Simulation summary

H_i in amorphous InGaZnO4 generated with a cooling rate of 3 K/ps, charge state q = +1, hydroxyl with r(O–In) = 2.19, 2.21, 2.25 Å and r(H···O) = 1.49 Å to the next O
functional: r²SCAN
remark: a learned potential made the glass; this method's wavenumbers just missed their lab check
harmonic ν(O-H): 2608 1/cm
length of the O–H bond: 1.021 Å
Bader charge of H: 0.63 e

the gas-phase reaction Ti(NMe2)3(OtBu) → Ti(NMe2)2(OtBu) + NMe2
functional: PBE0-D3(BJ)
remark: not checked against measurements
bond dissociation energy at 298 K (as an enthalpy): 308.4 kJ/mol
entropy of reaction at 298 K and 1 bar: 199 J/(mol K)

silicon-I, Se–Cl complex (Se_Si–Cl_i), charge +1, atom: Se with 6 Si at 2.40 to 2.98 Å and 1 Cl at 2.69 Å, part of the defect
functional: HSE06 ΔSCF on r2SCAN geometries
remark: such values missed their lab check, which had only other elements; one k-point can split like atoms by about 0.3 eV; less sure, as charge may have moved towards the hole
Se 3d core-level shift with respect to Se_Si in the 0 charge state: 0.07 eV

pristine aluminum (111) substrate, surface Al atom (bonded to 9 Al, and to Al of the adsorbate; 0.1 Å above the adsorbate-free surface's top heavy atom) beside intact adsorbed AlCl3, θ = 0.91 nm⁻²
functional: RPBE ΔSCF on r2SCAN+rVV10 geometries
remark: its lab check passed, but had no case like this
Al 2p3/2 core-electron binding energy (CEBE) from EF on a scale anchored to one measured line: 72.47 eV
Al 2p3/2 core-level shift with respect to the substrate line: -0.17 eV

Co(CO)3(NO) adsorbed on a bare NiAl(110) slab, molecularly adsorbed at 1.08 per nm²
functional: rev-vdW-DF2
shortest adsorbate–surface C–Ni distance: 1.91 Å

hydroxylated rutile SnO2(110), with 4.7 terminal OH and 4.7 bridging OH per nm², band of the bend of OH bonded to two Sn (the higher in wavenumber of 2 such; 6 modes per cell), cell area 1.3 nm²
functional: PBEsol
remark: such values missed their lab check in r2SCAN+rVV10
mean harmonic wavenumber weighted by IR intensity: 1252 1/cm

amorphous Ga-Zn mixed oxide with a molar Ga-to-Zn ratio of 1:5, Zn atom (neighbours O at 1.94, 1.96, 1.99 and 2.11 Å; nearest metal Zn at 2.89 Å; 3.43 Å from the defect) at interstitial H (charge 0; as H on metal; nearest metals Zn at 1.7 Å, Zn at 1.7 Å, Ga at 2.9 Å, Zn at 3.0 Å and Zn at 3.1 Å)
functional: HSE06 on r2SCAN geometries
remark: a learned potential made the glass; the structure isn't a minimum in HSE06; this form is never the stable one in HSE06
atomic s spin population ρs in the PAW sphere: -0.002 electrons
p-orbital spin population in the atom's PAW sphere: -0.001 electrons
local d spin magnetization in the PAW sphere: 0.005 electrons

GaN(0001) slab with its topmost Ga atoms present as 75% Ga–NH2 and 25% Ga–NH3, band of the scissor of NH2 bonded to Ga (the 4th highest in wavenumber of 4 such; 3 modes per cell), cell area 1.0 nm²
functional: r2SCAN+rVV10
remark: the slab has an unscreened polarization field
lowest harmonic normal-mode frequency within the band: 1512 1/cm
maximum harmonic wavenumber among the band's modes: 1522 1/cm
harmonic frequency (E ⊥ surface): 1512 1/cm
IR frequency in the harmonic approximation, with the E-field along the surface: 1522 1/cm

gaseous GaMe(NMe2)2, name: bis(dimethylamido)(methyl)gallium
functional: PBE0-D3(BJ)//ωB97X-D3(BJ)
vertical ionization potential: 7.21 eV

amorphous 2:1:1 indium-gallium-zinc oxide, O atom (bonded to 3 In and 1 Zn; to 2 In and 1 Zn without the defect; 3.70 Å from the defect) at an O vacancy (charge +2; the missing O was bonded to 1 In, 1 Ga and 1 Zn; nearest metals Ga at 2.1 Å, Zn at 2.1 Å, In at 2.3 Å, In at 3.7 Å and In at 3.8 Å)
functional: r²SCAN
remark: such values missed their lab check; a learned potential made the glass
¹⁷O quadrupolar coupling constant C_Q: 4.92 MHz
asymmetry parameter of the nuclear quadrupole interaction: 0.30

adsorbed COH on Si-terminated C54-TiSi2(111)
functional: RPBE//rev-vdW-DF2
remark: the same calculation in rev-vdW-DF2 missed its lab check
formation energy referenced to gas-phase CH4, H2O and H2: 2.92 eV

the reaction Ru(EtCp)(dmpd)* → Ru(dmpd)* + (EtCp)* on Ru(0001) precovered with 1.3 (EtCp) per nm², 1.59 nm² cell, dmpd: 2,4-dimethylpentadienyl
functional: harmonic transition-state theory on RPBE//rev-vdW-DF2
remark: any barrier to entering the layer is left out; DFT didn't follow the whole path; the saddle is mainly another motion than the bond's breaking; may be too fast, as any rise to the separated fragments isn't counted
common logarithm of the reaction probability per surface collision from the gas phase at 300 °C, layer blocking not included: -26.4

pair of neutral Rh and Bi atoms in vacuum, head-on approach along the lowest potential curve found, at the stated c.m. energy
functional: scalar-relativistic MP2
remark: not checked against measurements
closest-approach distance at 300 eV: 1.013 Å

wurtzite Al0.67Sc0.33N with Ga on 8.33% of the cation sites, stress-free, one quasi-random Al28Sc16Ga4N48 cell, uniform polarization reversal through the layered hexagonal structure
functional: LDA
remark: not checked against measurements
ferroelectric switching barrier: 61.7 meV per formula unit
energy offset of the reversed-polarization state from the starting state, without dopant migration: 2.2 meV per formula unit

the gas-phase reaction InBr3(PH3) → InBr3 + PH3
functional: a collision-limit estimate on PBE0-D3(BJ)
remark: not checked against measurements
upper bound on log10(k∞/s⁻¹) at 200 °C: 9.7
upper bound on log10(k∞/s⁻¹) at 300 °C: 11.0
upper bound on log10(k∞/s⁻¹) at 400 °C: 11.9

cobalt diantimonide in Pnnm, no. 58, DFT-r2SCAN optimised structure, c0 < a0 < b0
functional: PBEsol + Boltzmann transport with a constant mean free path
remark: the same calculation in r2SCAN missed its lab check; a component's sign depends on the scattering that is assumed; so anisotropic that a polycrystal's value can lie far from the mean
ordinary low-field Hall coefficient RH for B ∥ a at 295 K (negative for electrons): 1.03 ×10⁻¹⁰ m³/C
ordinary Hall effect (OHE) coefficient in a weak b-axis magnetic field at 295 K (negative for electrons): 1.02 ×10⁻¹⁰ m³/C
low-field ordinary Hall coefficient RH at 295 K for B ∥ c: 19.0 ×10⁻¹⁰ m³/C
direction-averaged initial slope dρ_H/dB of the ordinary Hall resistivity at 295 K (negative if electron-like): 7.01 ×10⁻¹⁰ m³/C

gas-phase reaction Sb(NHtBu)3 → Sb(NH2)(NHtBu)2 + Me2C=CH2
functional: transition-state theory on PBE0-D3(BJ)
remark: not checked against measurements
log10 of the first-order rate coefficient at the high-pressure limit, in s⁻¹, at 200 °C: -16.1
log10 of the first-order rate coefficient at the high-pressure limit, in s⁻¹, at 300 °C: -11.0
log10 of the first-order rate coefficient at the high-pressure limit, in s⁻¹, at 400 °C: -7.4

cyclo[CH2CH2CHCHCH] adsorbed on Mo/Si-terminated tetragonal MoSi2(110)
functional: rev-vdW-DF2
remark: this method missed its lab check
reaction energy of formation from gaseous CH4 and gaseous H2: 4.01 eV

surface decomposition of SiClI* to SiCl* + I* on the Si termination of CoSi2(111)
functional: RPBE//rev-vdW-DF2
remark: the saddle has no imaginary mode on a rigid slab
energy barrier for the surface reaction from the adsorbed initial state: 0.35 eV

oxygen-vacancy–hydrogen complex near the interface of an amorphous HfO2 film on amorphous InGa3Zn2O8, 0.7 Å from interface 1 on the amorphous InGa3Zn2O8 side
functional: TASK
remark: one site in one model; a metastable level in HSE06; the passivant doesn't stay bonded at the defect; the same calculation in HSE06 missed its lab check
thermodynamic transition level ε(+2/+1) relative to the valence band maximum of amorphous InGa3Zn2O8: 1.18 eV

baddeleyite-type hafnia, As-on-Hf substitution (As_Hf), μ_tot(q = -3) = 0 μB, μ_tot(q = -4) = 1 μB
functional: DD-r2SCAN
remark: one charge is never the lowest (negative U); the same atoms are lower as another defect; a lower electronic state was found; it has rearranged away from the named sites; one vibration describes it poorly; from an extrapolated curve; such values missed their lab check
Huang–Rhys factor on the q = -4 potential energy surface, starting from the q = -3 structure: 130

initially clean (0001) facet of α-phase Al2O3 with HBr adsorbed to a surface density of 2.9 × 10¹⁴ molecules/cm², removal of one surface atom as AlBr3(g), 1.37 nm² surface cell
functional: RPBE//r2SCAN+rVV10
remark: not checked against measurements; an upper bound
ΔE_removal at the most favorable site found, with any ligands drawn from the surface: 6.10 eV

zinc-blende InAs in F-43m, Ge on In's site
functional: r2SCAN+rVV10 with HSE06 band edges + a hydrogenic model with r2SCAN's band mass
remark: spin-orbit coupling matters here, and is left out; this method missed its lab check
ε(+1/0) − Ev: 0.42 eV
Ec − ε(+1/0): 0.00 eV

reaction HCl + SiF(NHSiH3)3 → SiFCl(NHSiH3)2 + SiH3(NH2) in aqueous solution, 1 M in pure H2O, no dissociation, no explicit solvent waters
functional: r2SCAN-D4/SMD//B3LYP-D4
remark: checked against only a few measurements
change in Gibbs energy on reaction at 25 °C: -25.6 kJ/mol